Simulation summary

1. GeSb2Te4 (#119): WC calculated electronic band gap 0.00 eV
2. TaW2Mo2C5 (#187), P-6m2 ordering, 7% unlike pairs: revPBE calculated electronic band gap 0.00 eV